{"formula": "Cs2SF6", "sg": "Fm-3m, no. 225", "xc": "r2SCAN", "formation energy from the elements [eV per atom]": -2.24}
{"formula": "inverse spinel Mn2FeO4", "sg": "Imma, no. 74", "xc": "PBE+U", "mass density [g/cm^3]": 4.68}
{"formula": "Ba-Cu-Sn compound BaCu4Sn2", "sg": "R-3m, no. 166", "xc": "r2SCAN", "formation energy from the elements [eV per atom]": -0.20}
{"formula": "cesium mercury bromide CsHgBr", "sg": "P6_3/mmc, no. 194", "xc": "r2SCAN", "volume per atom [Å^3/atom]": 40.7}
{"formula": "thulium iridium boride TmIr3B3", "sg": "P6_3/m, no. 176", "xc": "PBE", "mass density [g/cm^3]": 14.26, "energy above the convex hull of competing phases [meV per atom]": 121, "density of states at the Fermi energy [per eV per atom]": 0.38}
{"formula": "Ac-Au-Al compound AcAuAl", "sg": "Imm2, no. 44", "xc": "r2SCAN", "magnetic moment per atom [μ_B/atom]": 0.00}
{"formula": "sodium barium iron oxide Na2BaFeO5", "sg": "P4/nmm, no. 129", "xc": "r2SCAN+U", "remark": "the crystal is unstable", "energy cost of O2 loss [eV per molecule]": -2.32}
{"formula": "Cs2Ba2BiI3", "sg": "R-3m", "xc": "r2SCAN+rVV10", "magnetic moment per atom [μ_B/atom]": 0.00}